Calculated properties

Q: What does hybrid DFT (HSE06) give for a niobium dopant on a tellurium site (Nb_{Te}) in paratellurite (tellurium dioxide) (μ_i = μ_i(pure element) for every species) (remark: a hybrid suits this metal reservoir poorly; not checked against measurements)?
A: The defect formation energy with E_F halfway between the VBM and CBM is -4.87 eV, the lowest-formation-energy charge state at midgap is 1 e, the E_f(q = +1, E_F = E_VBM) is -6.98 eV and the E_f(q = -1, E_F = E_VBM) is -1.78 eV.

Q: What does r2SCAN+rVV10 give for the reaction SiH2Cl2(g) → SiH2Cl* + Cl* (dissociative adsorption; the two halves go to facing atoms of two dimer rows) at whichever two nearby dimer atoms give the lowest path (bare Si and bare Si) on clean Si(001)-2×1 treated in a periodic cell of four dimers (1.18 nm² slab cell) (remark: this method missed its lab check on barriers; a spin crossing wasn't calculated; a state with two lone dangling bonds may have a lower, spin-polarized form; no saddle was found; the barrier from the intact adsorbed state is unknown)?
A: The ΔE‡ (from the start of the path) is 0.00 eV.

Task: estimate the ωB97X-D3(BJ) result for gaseous InH3(NH3)⁻ (doublet, in loosely held pieces, anion of: amminetrihydridoindium).
Answer: ZPE correction 1.402 eV, lowest harmonic vibrational frequency 66 cm-1 and highest vibrational frequency in the harmonic approximation 3592 cm-1

Q: What does r2SCAN+rVV10 give for a tungsten dopant on a molybdenum site (W_{Mo}) in molybdenite (molybdenum disulphide) (space group P6₃/mmc)?
A: The QTAIM charge of the W atom with the defect in the 0 charge state is 1.49 e.

Task: estimate the transition-state theory on PBEsol result for a single Cu adatom at a close-packed step of Rh(100) (remark: the same calculation in r2SCAN+rVV10 missed its lab check on barriers).
Answer: single-path hop rate of a step-attached adatom along the step foot at 25 °C 4900 s⁻¹, single-path hop rate of a step-attached adatom along the step foot at 100 °C 320000 s⁻¹, single-path hop rate of a step-attached adatom along the step foot at 250 °C 3.7e+07 s⁻¹ and single-path hop rate of a step-attached adatom along the step foot at 400 °C 5.1e+08 s⁻¹

Task: estimate the r2SCAN-D4//ωB97X-D3(BJ) result for ion-pair production in the gas phase (e + ZnCl₂(AsH₃) → AsH₃⁺ + ZnCl₂⁻ + e) (remark: not checked against measurements).
Answer: thermodynamic threshold (T = 0 K) 8.85 eV

Task: estimate the ωB97X-D3(BJ) result for gaseous ZrHF3⁺ (doublet, cation of: trifluorohydridozirconium).
Answer: ZPE correction 0.222 eV, lowest harmonic vibrational frequency 81 cm-1 and highest vibrational frequency in the harmonic approximation 762 cm-1

Task: estimate the rev-vdW-DF2 result for the reaction RuF4* → RuF3* + F* on Al-terminated RuAl(100) precovered with 5.6 CH3 per nm² (1.07 nm² cell) (remark: this method missed its lab check on clean surfaces' barriers; the layer rearranges into a higher form than its reference, and a lower one may exist).
Answer: E_a from the adsorbed reactant 0.70 eV, E_TS − E(separately adsorbed products) 1.97 eV and transition-state destabilisation relative to the clean surface, both energies referenced to the gas (positive = less stable) 1.45 eV

Task: estimate the a mean-field microkinetic model on optB88-vdW//rev-vdW-DF2 (worse than guessing on published processes) result for thermal ALD of CoSi₂ on Si-terminated CoSi₂(111) using Co(CO)₃(NO), Si₂Cl₆ and H₂ in sequence (doses: 10 Pa for 2 s then 100 Pa for 10 s then 100 Pa for 10 s, with 5 s purges) (remark: this model missed its lab check; the model has no sink for the precursor's carbon, so any that stays limits growth; no growth of CoSi2, with solid Si3N4 favoured; that may be false, as this functional puts deposition too far uphill; not yet steady).
Answer: net GPC (Co, 200 °C) 0.00 atoms/nm² and net GPC (Si, 200 °C) 0.011 atoms/nm²

Task: estimate the ωB97M-V//r2SCAN+rVV10 result for the H₂S/anatase TiO₂(001) adsorption system with a bare substrate (intact molecule, surface coverage 0.78 nm^-2) (remark: not checked against measurements; the real surface's reconstruction is left out; at best metastable, as a reacted form is lower in r2SCAN+rVV10; a bond of the surface opens).
Answer: energy of adsorption, negative when adsorption is favorable -0.86 eV

Task: estimate the optB88-vdW//rev-vdW-DF2 result for CH₃Br on Al/Sc-terminated Al₃Sc(111) (remark: the same calculation in rev-vdW-DF2 missed its lab check on binding energies).
Answer: ΔG_ads (harmonic approximation, 200 °C, 10 Pa) 0.39 eV, ΔG_ads (harmonic approximation, 300 °C, 10 Pa) 0.60 eV and ΔG_ads (harmonic approximation, 400 °C, 10 Pa) 0.81 eV

Task: estimate the DD-r2SCAN result for Hg on Hf's site in monoclinic HfO2 (space group P21/c) (net spin 0 μB at charge +2 and 1 μB at charge +1) (remark: such values missed their lab check).
Answer: photoluminescence linewidth at 0 K for recombination of a conduction-band electron with the defect in charge state +2 0.52 eV

Task: estimate the r2SCAN-D4//PBE0-D3(BJ) result for the gas-phase reaction BHI2 → BI + HI (remark: not checked against measurements).
Answer: enthalpy change for the reaction at 298 K 353.4 kJ/mol

Task: estimate the hybrid DFT (HSE06) result for an O vacancy near the interface of HfO2/SiO2 on Si(110) (0.9 Å into the amorphous HfO2 from interface 2, the first interface of SiO2 with HfO2, at a site bonded to 3 Hf, Fermi level at the VBM of Si, against O2 molecules) (remark: one site in one model; not checked against measurements).
Answer: E_form(q = +1) 5.72 eV and E_form(q = 0) 6.38 eV

Q: What does PBEsol with a finer k-mesh on r2SCAN+rVV10 geometries give for an orthorhombic (Pca2_1) Hf₀.₅Zr₀.₅O₂(001) ferroelectric capacitor with Mo(110) electrodes at zero bias (8 cation planes thick, ordered alloy, bcc Mo strained to fit the film, abrupt single-domain model, polarization counted from cubic fluorite, with Ti in place of all the outermost cations at its top interface, polarized toward the top interface) (remark: the same calculation in HSE06 missed its lab check)?
A: The electron injection barrier at the electrode from which the polarization points away is 1.52 eV, the electron SBH at the interface on the head side of the polarization vector is 1.71 eV, the hole Schottky barrier height with polarization pointing away from the interface is 2.54 eV and the p-type Schottky barrier with polarisation pointing towards the interface is 2.34 eV.

Q: What does B2GP-PLYP-D3(BJ)//ωB97X-D3(BJ) give for the gas-phase dissociative ionization e⁻ + PH2(NEt2) → PH(NEt2) + H⁺ + 2 e⁻ (remark: not checked against measurements)?
A: The thermodynamic threshold (T = 0 K) is 16.57 eV.

Q: What does LC-ωPBE-D3(BJ)/SMD//B3LYP-D4 give for the aqueous reaction HF + H14OSi9 (SMILES O[Si]12[SiH2][SiH]3[SiH2][SiH]([SiH2][SiH]1[SiH2]3)[SiH2]2) → H15FOSi9 (SMILES O[Si]1(F)[SiH2][SiH]2[SiH2][SiH2][SiH2][SiH]([SiH2]2)[SiH2]1) (undissociated molecules at 1 mol/L in pure water, no explicit solvent) (remark: checked against only a few measurements; the continuum hydrates HF too weakly)?
A: The Gibbs free energy of reaction at 25 °C is -94.4 kJ/mol.

Task: estimate the DFT-PBEsol result for polar orthorhombic (Pca21) HfO2 with In on 3.12% of the cation sites and Ta on 3.12% of the cation sites (stress-free, one quasi-random Hf30InTaO64 cell, uniform polarization reversal through the tetragonal structure) (remark: the same calculation in r2SCAN+rVV10 missed its lab check; real films switch at far lower fields).
Answer: forward-switching intrinsic E_c, from the steepest gradient of the energy–polarization path 17.3 MV/cm and backward-switching intrinsic E_c, from the steepest gradient of the energy–polarization path 18.5 MV/cm

Task: estimate the rev-vdW-DF2//r2SCAN+rVV10 result for the etch reaction AlF3(s) + 3 Hhfac(g) → Al(hfac)3(g) + 3 HF(g) of solid AlF₃ (space group R-3c) (remark: only r2SCAN+rVV10 has a lab check's verdict).
Answer: ΔE_rxn per atom removed (overall reaction) 1.61 eV

Task: estimate the r2SCAN+rVV10 result for a free-standing (112) film of 16 cation layers cut from tetragonal (P42/nmc) ZrO2 (indexed on a 3.6 × 3.6 × 5.2 Å cell, bare) (remark: not checked against measurements).
Answer: surface stress σ_s parallel to the 5.08 Å side of the cell (+ tensile, − compressive) -2.13 N/m, surface stress ⊥ 5.08 Å cell edge (+ tensile, − compressive) 5.57 N/m and shear surface stress along the 5.08 Å cell edge (absolute value) 0.04 N/m

Q: What does transition-state theory on ωB97M-V//r2SCAN+rVV10 give for the reaction C4H12NSi* + H2O → C4H13NOSi + H* at a full inhibitor layer of bis(dimethylamino)dimethylsilane (bound by SiMe2(NMe2)2 + H* → SiC4H12N* + C2H7N; 1.8 per nm²) on amorphous Al₂O₃ surface with an OH density of 7.2 nm⁻² (A = 1.11 nm², P = 10 Pa) (remark: r2SCAN+rVV10 missed its lab check on layers' densities and losses; a higher saddle may lie on the way; one patch of a glass that a learned potential made; the slab has a lower form; with estimated vibrations)?
A: The lg(k/s⁻¹) for the reaction starting from the adsorbed state, 250 °C is -5.7.

Q: What does ωB97M-V//ωB97X-D3(BJ) give for the gas-phase reaction CFClI₂⁻ → CFClI + I⁻ (remark: not checked against measurements)?
A: The dissociation energy at 0 K is 0.56 eV.

Task: estimate the HSE06 on r2SCAN+rVV10 geometries result for the P21/c monoclinic phase of HfO₂ with Bi dopants at 6.25% of cation sites and charge-neutralizing O vacancies at 1.56% of sites (0 GPa, Hf₃₀Bi₂O₆₃ quasirandom supercell, single configuration) (remark: not checked against measurements).
Answer: theoretical E_gap (counting any defect levels) 3.6 eV

Q: What does transition-state theory on rev-vdW-DF2//r2SCAN+rVV10 give for the reaction PhCOOH → C7H5O2* + H* (by O-H scission; PhCOOH = benzoic acid) on clean Cu(111) (A = 0.88 nm², P = 10 Pa) (remark: this method missed its lab check on sticking probabilities)?
A: The E_a(from adsorbed state, 250 °C) in the Arrhenius rate law is 0.60 eV, the lg(k/s⁻¹) for the reaction starting from the adsorbed state, 250 °C is 6.8, the lg(k_rev/s⁻¹), T = 250 °C is 5.0 and the log10 of the probability of reaction per gas-surface collision at 250 °C is -4.6.

Task: estimate the r2SCAN+rVV10 result for a zero-bias junction of w-Al₀.₇₅Y₀.₂₅N(0001) with Nb-terminated NbN(111) on both sides (8 cation layers thick, ordered alloy with zigzag minority-cation chains, rocksalt NbN strained to match the film, abrupt interfaces, single domain, layers numbered from the interface the polarization points away from) (remark: not checked against measurements; the electrode is strained by up to 7.4%; an electrode reconstructed).
Answer: mean QTAIM charge of the cations in cation plane 7 2.28 e and mean QTAIM charge of the cations in cation plane 8 1.87 e

Q: What does RPBE//rev-vdW-DF2 give for the reaction acac* → CH3C(CH)O* + CH3CO* on Ir(211) (acac: acetylacetonate) (remark: not checked against measurements)?
A: The surface reaction energy ΔE, each adsorbate in its own cell is -0.72 eV.

Task: estimate the r2SCAN+rVV10 result for layered hexagonal (held flat) Al0.67Sc0.33N with Ca on 6.25% of the cation sites and compensating vacancies on 2.08% of the N sites (stress-free, one quasi-random Al29Sc16Ca3N47 cell).
Answer: unit-cell volume per cation site 22.68 Å^3 and ratio of lattice constants c/a 1.234

Task: estimate the LAK on r2SCAN geometries result for an O atom (bonded to 1 In and 2 Ga at 1.82 to 2.12 Å) in In-Ga-O in the amorphous phase (In:Ga at. ratio 1:1) (no defects, quench #4) (remark: such values missed their lab check; a learned potential made the glass).
Answer: nuclear quadrupole coupling constant C_Q of ¹⁷O 4.63 MHz

Task: estimate the harmonic transition-state theory on optB88-vdW//rev-vdW-DF2 result for the elementary step CH₃NCH₂* + * → CH₃NCH* + H* on NiSi₂(111) with Si termination (remark: the same calculation in rev-vdW-DF2 missed its lab check on barriers).
Answer: log₁₀ of the forward rate constant k_f (s⁻¹) at 200 °C 5.1, log₁₀ of the forward rate constant k_f (s⁻¹) at 300 °C 6.5, log₁₀ of the forward rate constant k_f (s⁻¹) at 400 °C 7.5, log₁₀(k_−1/s⁻¹), reverse step, per site with θ = 1 for each reacting adsorbate, T = 300 °C 8.7 and log10 of the reactive uptake coefficient per gas-surface collision at T = 300 °C -0.1

Q: What does r2SCAN + Boltzmann transport with a constant mean free path give for LaNiSn (space group Pnma) (r2SCAN-relaxed structure, b < c < a) (remark: this method missed its lab check; the bands' parts of the mean Hall coefficient nearly cancel, so unequal scattering could change even its sign)?
A: The 1/(e·abs(mean R_H)) at 295 K is 2.14 ×10²² cm⁻³ and the Hall mobility per nm of mean free path at 295 K is 1.29 cm²/Vs.

Task: estimate the DFT (r2SCAN) result for polar orthorhombic Hf₀.₅Zr₀.₅O₂ (space group Pca2₁) ((111) film, +3% biaxial strain, one Hf₁₆Zr₁₆O₆₄ SQS) (remark: not checked against measurements).
Answer: theoretical E_gap 4.5 eV

Q: What does ωB97X-D3(BJ) give for gaseous SeH(CF3) (name: hydrido(trifluoromethyl)selenium)?
A: The net atomic charge of selenium in the Hirshfeld scheme is 0.01 e, the net atomic charge of hydrogen in the Hirshfeld scheme is 0.06 e and the CF3 Hirshfeld charge is -0.07 e.